Sn₂Zn₃Pt₃ in Pmm2, orthorhombic, substitutional aluminum impurity at the zinc site (site 1 of 2), doped with 16.7% aluminum / DFT-r2SCAN / unit cell dimension a: 4.749 Å / length of lattice vector b: 6.177 Å / c: 4.585 Å / mean distance between the dopant and its 12 nearest neighbours: 2.896 Å / change in average atomic volume: 0.777 %
HfTi3O8 in P2/m / DFT (LDA) / unit cell dimension a: 4.601 Å / length of lattice vector b: 3.000 Å / c: 9.213 Å / β (conventional cell): 90.11 °
Al₅GaN₆ in R3, rhombohedral, substitutional lead impurity at the gallium site, 1 out of 4 / DFT-PBE / unit cell dimension a: 5.484 Å / c: 15.33 Å / mean distance between the dopant and its 4 nearest neighbours: 2.265 Å / change in average atomic volume: 2.530 %
rock-salt AgI, substitutional zinc impurity at the silver site, 1 out of 16 / DFT (LDA) / unit cell dimension a: 5.894 Å / mean distance between the dopant and its 6 nearest neighbours: 2.902 Å / change in average atomic volume: -0.632 %
TaScBa₂O₆ in P4/mmm, tetragonal / DFT-PBEsol / unit cell dimension a: 4.081 Å / c: 8.271 Å / calculated density: 7.192 g/cm3 / mean nearest-neighbor separation: 2.160 Å / average distance between Sc and its 6 nearest neighbours: 2.090 Å
ordered In₀.₂Ga₀.₈As in Cm, monoclinic, substitutional zinc impurity at the gallium site (site 3 of 4), 1 out of 12 / DFT-PBE / unit cell dimension a: 7.135 Å / length of lattice vector b: 4.120 Å / c: 17.01 Å / mean distance between the dopant and its 4 nearest neighbours: 2.485 Å / change in average atomic volume: -0.960 %
Ga4NAs3 in Cm, Ge substituting for As (site 2 of 3), 16.7% Ge / DFT-r2SCAN / unit cell dimension a: 12.69 Å / length of lattice vector b: 3.716 Å / c: 6.714 Å / mean distance between the dopant and its 4 nearest neighbours: 2.465 Å / change in average atomic volume: -0.088 %
ordered In₀.₅Ga₀.₅S in R3m, rhombohedral / PBE+D3(BJ) / unit cell dimension a: 3.724 Å / c: 23.70 Å / calculated density: 4.353 g/cm3 / mean nearest-neighbor separation: 2.442 Å / average layer spacing d_avg: 7.899 Å
W₂GaCuO₈ in P2, monoclinic / DFT-PBE / unit cell dimension a: 4.668 Å / length of lattice vector b: 5.728 Å / c: 4.992 Å
WMoO6 in P4mm / DFT-r2SCAN / unit cell dimension a: 5.296 Å / c: 4.014 Å
Ga₂ZrScGe₂ in C2, monoclinic / DFT-r2SCAN / unit cell dimension a: 3.887 Å / length of lattice vector b: 13.88 Å / c: 3.976 Å
MgNiO2 in C2/m / DFT-PBE (remark: doubtful) / unit cell dimension a: 15.49 Å / length of lattice vector b: 2.994 Å / c: 5.145 Å